Q: What does r2SCAN give for La5Pt2Ge5 [C2/m, No. 12]?
A: The C11 is 126 GPa, the C12 is 62.1 GPa, the C13 is 39.5 GPa, the C22 is 134 GPa, the C23 is 59.6 GPa and the C33 is 90.3 GPa.

Q: What does r2SCAN give for Ba2IrAu [P2_1/m, No. 11]?
A: The C11 is 44.5 GPa, the C12 is 28.2 GPa, the C13 is 26.1 GPa, the C22 is 91.1 GPa, the C23 is 30.4 GPa and the C33 is 60.3 GPa.

Q: What does r2SCAN give for CaMgRh2Ge2 [P-3m1]?
A: The C11 is 193 GPa, the C12 is 73.6 GPa, the C13 is 37.5 GPa, the C33 is 114 GPa, the C44 is 38.9 GPa and the C14 is 20.9 GPa.

Q: What does r2SCAN give for Sr2MgAu [Amm2, No. 38]?
A: The C11 is 39.8 GPa, the C12 is 24.5 GPa, the C13 is 21.2 GPa, the C22 is 34.1 GPa, the C23 is 21.2 GPa and the C33 is 39.4 GPa.

Q: What does r2SCAN+U+rVV10 give for W6PCl17 [C2, No. 5]?
A: The C44 is 7.1 GPa, the C55 is 12.0 GPa, the C66 is 10.4 GPa, the C15 is 3.4 GPa, the C25 is -1.5 GPa and the C35 is -4.3 GPa.

Q: What does r2SCAN+rVV10 give for AlSe2 [C2/m] (remark: elastically unstable)?
A: The C46 is -4.9 GPa.

Task: estimate the r2SCAN result for MgGaAs [C2, No. 5].
Answer: C44 30.8 GPa, C55 29.2 GPa, C66 24.8 GPa, C15 -3.7 GPa, C25 2.9 GPa and C35 2.3 GPa

Q: What does r2SCAN give for Sc2Pd8Te [P4/mmm, No. 123]?
A: The C11 is 205 GPa, the C12 is 111 GPa, the C13 is 123 GPa, the C33 is 195 GPa, the C44 is 75.0 GPa and the C66 is 70.3 GPa.

Q: What does r2SCAN give for Y3Mg4Ag4 [Immm, No. 71]?
A: The C11 is 73.0 GPa, the C12 is 59.9 GPa, the C13 is 53.3 GPa, the C22 is 70.5 GPa, the C23 is 43.6 GPa and the C33 is 79.2 GPa.

Task: estimate the r2SCAN result for LiBa2ReN4 [P2_1/m, No. 11].
Answer: C46 4.8 GPa

Q: What does r2SCAN give for ErNi2B2 [C2/c, No. 15]?
A: The C11 is 327 GPa, the C12 is 126 GPa, the C13 is 98.2 GPa, the C22 is 212 GPa, the C23 is 160 GPa and the C33 is 305 GPa.

Q: What does r2SCAN give for Ba3Sr3Ca2 [Immm, No. 71]?
A: The C44 is 9.9 GPa, the C55 is 10.9 GPa and the C66 is 9.9 GPa.